Simulation summary

## bare Ru(0001) versus amorphous SiO2 with 4.1 OH per nm², initial uptake of tricarbonyl(1,3-cyclohexadiene)ruthenium after the inhibitor acetylacetone (enol) (100 Pa; a layer with a one-molecule gap in each cell wherever it stays), precursor at 10 Pa
transition-state theory on optB88-vdW//r²SCAN+rVV10 (no better than guessing on published processes) results
remark: r2SCAN+rVV10 missed its lab check on sticking probabilities; first steps on ideal surfaces, not a film's selectivity; one patch of a glass that a learned potential made; the limits are for a further step that takes 1 s or no time; the slab has a lower form; this approach missed its lab check on selectivity; uptake on Ru(0001) may be too high; uptake on SiO2 may be too low
lower bound on the uptake rate on Ru(0001) relative to that on SiO2 at 150 °C, as log10: 1.5
lower bound on the uptake rate on Ru(0001) relative to that on SiO2 at 250 °C, as log10: 2.3
lower bound on the uptake rate on Ru(0001) relative to that on SiO2 at 350 °C, as log10: 2.8
upper limit of log10 of the uptake rate on Ru(0001) over that on SiO2 at 150 °C: 10.0
upper limit of log10 of the uptake rate on Ru(0001) over that on SiO2 at 250 °C: 10.7
upper limit of log10 of the uptake rate on Ru(0001) over that on SiO2 at 350 °C: 9.7

## Zr (P63/mmc), dissolved Ag
optB86b-vdW on r²SCAN geometries results
remark: the same calculation in r2SCAN missed its lab check on differences between solutes
Q_vac (equilibrium, from the most stable site): 2.90 eV

## atomic hydrogen adsorbate on unpassivated RuAl(110), surface concentration 1.00E14 cm-2
RPBE results
shortest interfacial H-Ru bond, adsorbate H to substrate Ru: 1.82 Å

## amorphous 1:4:1 indium-gallium-zinc oxide, O atom (bonded to 1 In and 2 Ga; 3.40 Å from the defect) at interstitial H (charge -1; as a hydroxyl; nearest metals Ga at 2.4 Å, Ga at 2.5 Å, In at 2.6 Å, Ga at 2.7 Å and In at 2.9 Å)
r2SCAN meta-GGA results
remark: not checked against measurements; a learned potential made the glass; metals trap two of the electrons, and in HSE06 such forms are almost never as stable as charge +1; includes a lasting rearrangement of the glass; without the cell's charged background, about 0.2 eV higher per unit of positive charge; with the core hole its sign may differ
O 1s binding energy shift in the initial-state approximation, relative to the O mean in the pristine film: 0.22 eV
initial-state O 1s core-level binding energy shift relative to the same atom in the defect-free structure: -0.04 eV

## cristobalite-like germanium diselenide (I-42d), H_Se defect
r²SCAN+rVV10 with HSE06 band edges results
remark: this method missed its lab check on levels
zero-phonon line for electron capture in charge state 0: 1.38 eV
Franck–Condon shift for electron capture at charge 0: 0.50 eV
mean phonon energy ħω for electron capture at q = 0: 20 meV
lower bound to the Huang-Rhys S factor for electron capture at a centre in charge state 0: 25.6
classical activation energy for non-radiative electron capture by a centre of charge 0: 0.38 eV
emission FWHM at 300 K for electron capture in charge state 0: 0.39 eV

## two-atom system of uncharged Xe and Hg in free space, lowest-energy state found, classical scattering from the repulsive branch, Hg incident on Xe at rest, as a function of laboratory energy
scalar-relativistic r²SCAN results
remark: not checked against measurements
nuclear stopping cross section at 253 eV: 740 eV Å²
nuclear stopping cross section at 758 eV: 1450 eV Å²
nuclear stopping cross section at 2528 eV: 2820 eV Å²
nuclear stopping cross section at 7583 eV: 4710 eV Å²

## [In(C5HF6O2)(H2O)4]²⁺ dissolved in water, octahedral, singlet, ligand bound by 2 carbonyl O; ligand, in any protonation state: hexafluoroacetylacetonate
ωB97M-V/SMD//B3LYP-D4 with no outer waters results
lowest Wiberg bond order from In to the ligand's carbonyl O: 0.35
highest Wiberg bond order from In to the ligand's carbonyl O: 0.36
lowest Wiberg index between indium and an aqua ligand: 0.32
max. WBI(In–OH2): 0.33

## near-interface H interstitial at coherently strained Al0.25Ga0.75N on GaN(0001), 0.1 Å into the Al0.25Ga0.75N from interface 2, the N face, (000-1), of GaN against Al0.25Ga0.75N, bonded to 1 Ga + 1 N at charge +1, bonded to 1 Al + 2 Ga at charge -1
TASK results
remark: one site in one model; the same calculation in HSE06 missed its lab check
Et − Ev (+1/-1), GaN: 2.33 eV